Simulation summary

Calculations on the gas-phase oxygen atom transfer reaction RuO$_4$ + CO → RuO$_3$ + CO$_2$ with transition-state theory with Eckart tunneling on r²SCAN-D4//ωB97X-D3(BJ) (remark: the same calculation in ωB97M-V missed its lab check on rates; spin-contaminated; a far lower saddle may exist) yield a log10 of the rate constant in cm³ molecule⁻¹ s⁻¹ (100 °C, high-pressure limit) of -22.6, a log10 of the rate constant in cm³ molecule⁻¹ s⁻¹ (200 °C, high-pressure limit) of -20.4, a log10 of the rate constant in cm³ molecule⁻¹ s⁻¹ (300 °C, high-pressure limit) of -18.9 and a log10 of the rate constant in cm³ molecule⁻¹ s⁻¹ (400 °C, high-pressure limit) of -17.8. With transition-state theory with Eckart tunneling on CCSD(T)//ωB97X-D3(BJ), we obtain for the gas-phase abstraction SiH2I2 + CH3 → SiHI2 + CH4 (remark: this method's rates of abstraction were about tenfold off measurements; its basis overbinds saddles with such heavy atoms, so the barrier is probably too low) a log10 of the rate constant in cm³ molecule⁻¹ s⁻¹ (100 °C, high-pressure limit) of -15.2, a log10 of the rate constant in cm³ molecule⁻¹ s⁻¹ (200 °C, high-pressure limit) of -14.6, a log10 of the rate constant in cm³ molecule⁻¹ s⁻¹ (300 °C, high-pressure limit) of -14.1 and a log10 of the rate constant in cm³ molecule⁻¹ s⁻¹ (400 °C, high-pressure limit) of -13.8. Calculations on the bimolecular gas-phase abstraction step H + MoOCl$_3$ → MoOCl$_2$ + HCl with transition-state theory with Eckart tunneling on PW6B95-D3(BJ)//ωB97X-D3(BJ) (remark: not checked against measurements) yield a log10 of the rate constant in cm³ molecule⁻¹ s⁻¹ (100 °C, high-pressure limit) of -12.4, a log10 of the rate constant in cm³ molecule⁻¹ s⁻¹ (200 °C, high-pressure limit) of -12.0, a log10 of the rate constant in cm³ molecule⁻¹ s⁻¹ (300 °C, high-pressure limit) of -11.7 and a log10 of the rate constant in cm³ molecule⁻¹ s⁻¹ (400 °C, high-pressure limit) of -11.5. Calculations on the gas-phase abstraction Ni(tmeda)Cl2 + CH3 → Ni(tmeda)Cl + CH3Cl (tmeda: tetramethylethylenediamine) with transition-state theory with Eckart tunneling on r²SCAN-D4//ωB97X-D3(BJ) (remark: not checked against measurements; spin-contaminated; a far lower saddle may exist) yield a log10 of the rate constant in cm³ molecule⁻¹ s⁻¹ (100 °C, high-pressure limit) of -22.2, a log10 of the rate constant in cm³ molecule⁻¹ s⁻¹ (200 °C, high-pressure limit) of -20.5, a log10 of the rate constant in cm³ molecule⁻¹ s⁻¹ (300 °C, high-pressure limit) of -19.3 and a log10 of the rate constant in cm³ molecule⁻¹ s⁻¹ (400 °C, high-pressure limit) of -18.4.